We ran EAM (force field) on the (100) surface plane of Co5FeNi2 [I4/mmm] (8.7 Å thick layer) and found that its surface energy γ is 1.98 J m⁻².

We ran PBEsol on the (110) surface of ErAu2In [Fm-3m] (4.9 Å film) and found that its surface energy γ is 0.92 J m⁻².

We ran r2SCAN on the (110) surface plane of Ag2O2Pd [C2/m] (8.5 Å thick layer) and found that its surface energy γ is 1.43 J m⁻².

We ran TM on the (111) surface plane of Pb3Yb [Pm-3m] (5.6 Å thick layer) (remark: doubtful: it includes the strain energy of another functional's geometry) and found that its surface energy γ is 0.66 J m⁻².

When the (0001) surface plane of Ga2Pt2ScZn2 [R-3m] (13.8 Å thick layer) is calculated with PBEsol, the surface energy γ is 1.33 J m⁻².

When the (100) surface plane of GePd2 [I4/mmm] (13.9 Å thick layer) is calculated with HSE06 (remark: doubtful: it includes the strain energy of another functional's geometry), the surface energy γ is 1.05 J m⁻².

We ran PBEsol on the (110) surface plane of Fe5NbV4 [P4/mmm] (5.9 Å thick layer) and found that its surface energy γ is 2.84 J m⁻².

When the (010) surface plane of ordered Ga0.6Al0.4As0.6Sb0.4 [Cm] (6.2 Å thick layer) is calculated with HSE06, the surface energy γ is 0.67 J m⁻².

When the (100) surface plane of RhW [Pmma] (8.8 Å thick layer) is calculated with rev-vdW-DF2 (remark: doubtful: it includes the strain energy of another functional's geometry), the surface energy γ is 2.85 J m⁻².

When the (001) surface plane of Ru6Ti5W [Immm] (6.5 Å thick layer) is calculated with r2SCAN, the surface energy γ is 2.60 J m⁻².

We ran MACE-MPA-0 (machine-learned potential) on the (110) surface plane of Cl6Cs2KRh [Fm-3m] (14.9 Å thick layer) and found that its surface energy γ is 0.22 J m⁻².

When the (11-20) surface of MgIr2Sn2 [P-3m1] (8.9 Å film) is calculated with TM (remark: doubtful: it includes the strain energy of another functional's geometry), the surface energy γ is 1.36 J m⁻².

We ran HISS on the (100) surface plane of AgCoY4 [C2/c] (4.1 Å thick layer) (remark: doubtful: it includes the strain energy of another functional's geometry) and found that its surface energy γ is 1.31 J m⁻².

When the (101) surface plane of BiNbO4 (bismuth orthoniobate) [I41/a] (9.6 Å thick layer) is calculated with r²SCAN+rVV10, the surface energy γ is 0.69 J m⁻².

When the (101) surface plane of Cu4Ga4Sr [I4/m] (7.9 Å thick layer) is calculated with HISS (remark: doubtful: it includes the strain energy of another functional's geometry), the surface energy γ is 1.05 J m⁻².

When the (110) surface plane of AlGaNP [Pmc21] (15.2 Å thick layer) is calculated with r2SCAN, the surface energy γ is 0.77 J m⁻².

We ran BLYP on the (101) surface plane of CoTi2 [I4/mmm] (11.3 Å thick layer) (remark: doubtful: it includes the strain energy of another functional's geometry) and found that its surface energy γ is 1.85 J m⁻².

When the (010) surface plane of AlCl5Y4 [C2/m] (7.5 Å thick layer) is calculated with PBEsol, the surface energy γ is 0.69 J m⁻².

When the (010) surface plane of AuInTe3Zr [Cmcm] (14.9 Å thick layer) is calculated with PET-OMat-S (machine-learned potential), the surface energy γ is 0.05 J m⁻².

We ran mBEEF on the (100) surface of SrTe2 [I4/mcm] (10.4 Å film) (remark: doubtful: it includes the strain energy of another functional's geometry) and found that its surface energy γ is 0.36 J m⁻².

When the (010) surface of V5Ni [Cmmm] (12.0 Å film) is calculated with MACE-MPA-0 (machine-learned potential), the surface energy γ is 2.79 J m⁻².

We ran HSE06 on the (110) surface plane of ThS2 (thorium disulphide) [Fm-3m] (11.7 Å thick layer) and found that its surface energy γ is 0.70 J m⁻².

When the (110) surface plane of Ir3Rh5 [P4/mmm] (3.8 Å thick layer) is calculated with MACE-MPA-0 (machine-learned potential), the surface energy γ is 2.41 J m⁻².

We ran PBEsol on the (100) surface plane of In6Mg2Sr [Immm] (4.4 Å thick layer) and found that its surface energy γ is 0.62 J m⁻².

We ran MACE-MPA-0 (machine-learned potential) on the (001) surface plane of rutile vanadium(IV) oxide [P42/mnm] (5.6 Å thick layer) and found that its surface energy γ is 1.13 J m⁻².

We ran PBEsol on the (010) surface of HgGa2Se2 [C2/m] (5.6 Å film) and found that its surface energy γ is 0.53 J m⁻².

We ran SevenNet-l3i5 (machine-learned potential) on the (101) surface plane of CoPt [I41/amd] (10.0 Å thick layer) and found that its surface energy γ is 2.46 J m⁻².

When the (010) surface plane of RbO2 (rubidium hyperoxide) [C2/c] (9.0 Å thick layer) is calculated with LDA (remark: doubtful: it includes the strain energy of another functional's geometry), the surface energy γ is 0.37 J m⁻².

When the (110) surface plane of MoNb2Ti [F-43m] (6.8 Å thick layer) is calculated with LDA (remark: doubtful: it includes the strain energy of another functional's geometry), the surface energy γ is 2.48 J m⁻².

We ran PBEsol on the (100) surface plane of GaPt2Zr2 [C2/c] (4.4 Å thick layer) and found that its surface energy γ is 1.95 J m⁻².

We ran SevenNet-l3i5 (machine-learned potential) on the (100) surface plane of N2OZr2 [I4/mmm] (8.0 Å thick layer) and found that its surface energy γ is 0.88 J m⁻².

When the (10-10) surface plane of Ge2Ni3Pd3Si [P-62m] (10.7 Å thick layer) is calculated with r2SCAN, the surface energy γ is 1.57 J m⁻².